Calculations on the (11-20) surface of Zn2STe [R3m] (8.1 Å film) with PBEsol yield an EA of 3.61 eV.